First-principles data

CaZnP [C2/m], (001) surface, 6.3 Å film; r2SCAN; ionization potential 3.07 eV
SrGa2Si2 [P-3m1], (11-20) surface, 4.2 Å film; MS-PBEl; ionization potential 3.84 eV
CsCl-type KF, (110) facet, film thickness 6.7 Å; HLE17; ionization potential 7.07 eV [experiment: KF (Fm-3m): ionisation energy = 10.44 eV (photoelectric threshold)]
YHOS [P2_1/m, monoclinic], (010) facet, film thickness 3.9 Å; HSE06; ionization potential 5.73 eV